Simulation summary

[PBE0-D3(BJ) on r2SCAN+rVV10 geometries] SiN:H (Si-rich, amorphous, H content 13 at.%, model Si52N56H16), one NH3 molecule, single-cell bottleneck, center-to-nearest-atom distance 1.74 Å in the pristine glass, closest approach 1.57 Å between H and N (remark: not checked against measurements; the glass is a bond-switching model; for the intact gas, which may also react with the glass; the gas reacts beyond the saddle; a lower path may be missing): barrier to permeation (highest point of the easiest path through the glass, relative to the free gas) = 4.12 eV, barrier to diffusion (highest point of the easiest path through the glass, relative to the lowest site) = 4.83 eV
[r2SCAN+rVV10//rev-vdW-DF2] the reaction HCOOH* → COOH* + H* on Rh(211) precovered with 2.8 CH2CHCH2 per nm², 1.07 nm² cell (remark: not checked against measurements; the slab's lower magnetic state isn't used): reaction energy (each species adsorbed separately) = -0.80 eV